First-principles data

binary-encounter-Bethe (BEB) theory on Hartree-Fock orbitals with an ωB97M-V threshold run on gaseous RhCp(vtms), name: (cyclopentadienyl)(vinyltrimethylsilane)rhodium (remark: not checked against measurements) finished: 8 eV total electron ionisation (EI) cross-section = 0.418 Å², 10 eV total electron ionisation (EI) cross-section = 1.09 Å², 12 eV total electron ionisation (EI) cross-section = 2.48 Å², 15 eV total electron ionisation (EI) cross-section = 5.56 Å², 20 eV total electron ionisation (EI) cross-section = 12.6 Å², 30 eV total electron ionisation (EI) cross-section = 22.9 Å²
binary-encounter-Bethe (BEB) theory on Hartree-Fock orbitals with an ωB97M-V threshold run on gaseous TiCp(NH2)2, name: diamido(cyclopentadienyl)titanium (remark: not checked against measurements) finished: 8 eV total electron ionisation (EI) cross-section = 0.121 Å², 10 eV total electron ionisation (EI) cross-section = 0.537 Å², 12 eV total electron ionisation (EI) cross-section = 1.78 Å², 15 eV total electron ionisation (EI) cross-section = 3.68 Å², 20 eV total electron ionisation (EI) cross-section = 7.69 Å², 30 eV total electron ionisation (EI) cross-section = 13.6 Å²
binary-encounter-Bethe (BEB) theory on G0W0 levels//ωB97X-D3(BJ) run on gaseous Zr(SH)3, name: tris(sulfanyl)zirconium (remark: not checked against measurements) finished: 8 eV total electron ionisation (EI) cross-section = 0.0688 Å², 10 eV total electron ionisation (EI) cross-section = 0.352 Å², 12 eV total electron ionisation (EI) cross-section = 1.87 Å², 15 eV total electron ionisation (EI) cross-section = 4.89 Å², 20 eV total electron ionisation (EI) cross-section = 9.38 Å², 30 eV total electron ionisation (EI) cross-section = 14.6 Å²
binary-encounter-Bethe (BEB) theory on G0W0 levels//ωB97X-D3(BJ) run on gaseous Mg(NHMe)(NEtMe), name: (ethylmethylamido)(methylamido)magnesium (remark: not checked against measurements) finished: 8 eV total electron ionisation (EI) cross-section = 0.0753 Å², 10 eV total electron ionisation (EI) cross-section = 0.910 Å², 12 eV total electron ionisation (EI) cross-section = 1.89 Å², 15 eV total electron ionisation (EI) cross-section = 4.09 Å², 20 eV total electron ionisation (EI) cross-section = 8.71 Å², 30 eV total electron ionisation (EI) cross-section = 15.1 Å²
binary-encounter-Bethe (BEB) theory on G0W0 levels//ωB97X-D3(BJ) run on gaseous HfBr(NMe2)2, name: bromobis(dimethylamido)hafnium (remark: not checked against measurements) finished: 8 eV total electron ionisation (EI) cross-section = 0.450 Å², 10 eV total electron ionisation (EI) cross-section = 1.28 Å², 12 eV total electron ionisation (EI) cross-section = 2.94 Å², 15 eV total electron ionisation (EI) cross-section = 6.19 Å², 20 eV total electron ionisation (EI) cross-section = 12.1 Å², 30 eV total electron ionisation (EI) cross-section = 20.1 Å²
binary-encounter-Bethe (BEB) theory on G0W0 levels//ωB97X-D3(BJ) run on gaseous Mo(C2H4)(CO)4, name: tetracarbonyl(ethylene)molybdenum (remark: not checked against measurements) finished: 8 eV total electron ionisation (EI) cross-section = 0.0381 Å², 10 eV total electron ionisation (EI) cross-section = 1.02 Å², 12 eV total electron ionisation (EI) cross-section = 2.11 Å², 15 eV total electron ionisation (EI) cross-section = 3.88 Å², 20 eV total electron ionisation (EI) cross-section = 8.55 Å², 30 eV total electron ionisation (EI) cross-section = 15.9 Å²
binary-encounter-Bethe (BEB) theory on G0W0 levels//ωB97X-D3(BJ) run on gaseous GaCl2(NMe3), name: dichloro(trimethylamine)gallium (remark: not checked against measurements) finished: 8 eV total electron ionisation (EI) cross-section = 0.0405 Å², 10 eV total electron ionisation (EI) cross-section = 0.319 Å², 12 eV total electron ionisation (EI) cross-section = 1.12 Å², 15 eV total electron ionisation (EI) cross-section = 3.54 Å², 20 eV total electron ionisation (EI) cross-section = 8.29 Å², 30 eV total electron ionisation (EI) cross-section = 14.9 Å²
binary-encounter-Bethe (BEB) theory on G0W0 levels//ωB97X-D3(BJ) run on gaseous WO(OMe)2, name: dimethoxooxotungsten (remark: not checked against measurements) finished: 8 eV total electron ionisation (EI) cross-section = 0.228 Å², 10 eV total electron ionisation (EI) cross-section = 0.801 Å², 12 eV total electron ionisation (EI) cross-section = 1.37 Å², 15 eV total electron ionisation (EI) cross-section = 3.09 Å², 20 eV total electron ionisation (EI) cross-section = 6.38 Å², 30 eV total electron ionisation (EI) cross-section = 11.2 Å²
binary-encounter-Bethe (BEB) theory on G0W0 levels//ωB97X-D3(BJ) run on gaseous YEt2(OH), name: diethyl(hydroxo)yttrium (remark: not checked against measurements) finished: 8 eV total electron ionisation (EI) cross-section = 0.0321 Å², 10 eV total electron ionisation (EI) cross-section = 0.915 Å², 12 eV total electron ionisation (EI) cross-section = 1.94 Å², 15 eV total electron ionisation (EI) cross-section = 4.29 Å², 20 eV total electron ionisation (EI) cross-section = 8.73 Å², 30 eV total electron ionisation (EI) cross-section = 14.7 Å²
binary-encounter-Bethe (BEB) theory on G0W0 levels//ωB97X-D3(BJ) run on gaseous VCp(OH), name: (cyclopentadienyl)(hydroxo)vanadium (remark: not checked against measurements) finished: 8 eV total electron ionisation (EI) cross-section = 0.108 Å², 10 eV total electron ionisation (EI) cross-section = 0.693 Å², 12 eV total electron ionisation (EI) cross-section = 1.74 Å², 15 eV total electron ionisation (EI) cross-section = 3.82 Å², 20 eV total electron ionisation (EI) cross-section = 7.60 Å², 30 eV total electron ionisation (EI) cross-section = 13.0 Å²